Computed values

## hydroxylated (-111) surface of monoclinic HfO<sub>2</sub> with 2.3 terminal and 2.3 bridging OH groups per nm², surface Hf atom (bonded to 6 O, and to Cl of the adsorbate; 1.7 Å below the adsorbate-free surface's top heavy atom) beside reacted SiH3Cl (split into SiH3 (on Hf and O) and Cl (on Hf)), θ = 0.76 nm⁻²
PBEsol ΔSCF on r2SCAN+rVV10 geometries results
remark: its lab check passed, but had no case like this; other products may be lower; less sure for a transition metal in a compound
ΔBE(Hf 4f7/2) vs. the substrate peak: 0.09 eV